Simulation summary

| compound | space group | case | functional | result |
|---|---|---|---|---|
| C6H14AuN4O12 | No. 2 | - | r2SCAN | calculated band gap 0.00 eV |
| Zr2Pt2GaBi | I-42d | +1% biaxial strain in the (110) plane | DD-r2SCANH+SOC | calculated band gap 1.11 eV |
| Hf3Si3N8 | No. 5 | - | PBEsol | effective mass of electrons 0.63 m_e |
| CaSiCl6 | No. 148 | - | PET-MAD-S 1.6 (machine-learned potential) | average volume per atom 23.6 Å³/atom |